Simulation summary

formula; space group; case; method; remark; highest Γ-point phonon frequency [1/cm]
WC-type NbN; -; -2.4% biaxial strain in the (10-10) plane; PET-OMat-S (machine-learned potential); without LO-TO splitting; 585
NaAg7O4; R-3m; -; MACE-MPA-0 (machine-learned potential); without LO-TO splitting; 493
Cd2SeTe; R3m, #160; +1% biaxial strain in the (0001) plane; revPBE+D3(BJ); without LO-TO splitting; 180
Ta3VO10; Pm, #6; -; PET-OMAD-S+D3(BJ) (machine-learned potential); without LO-TO splitting; 947
Pb3HfZr2O9; P4/mmm; -; SevenNet-l3i5 (machine-learned potential); without LO-TO splitting; 718
Cu2CdTiS4; I-42m; -0.75% biaxial strain in the (110) plane; PET-MAD-S 1.6 (machine-learned potential); without LO-TO splitting; 401
LaLuIn2O6; R32, #155; -; PBEsol; without LO-TO splitting; 631
CdHg2Zn5Se8; Pm, #6; -; Stillinger-Weber (force field); without LO-TO splitting; 325
Bi2O2Se; I4/mmm; +4.5% uniaxial strain along [001]; MACE-MPA-0+D3(BJ) (machine-learned potential); without LO-TO splitting; 439
TiW; Cmmm; -3% biaxial strain in the (001) plane, other dimensions held; PBE; without LO-TO splitting; 263
ZnCl2; P42/nmc; -; PBE+D3(BJ); without LO-TO splitting; 309
Al5P2As3; R3m; -1% biaxial strain in the (0001) plane; PBE; without LO-TO splitting; 446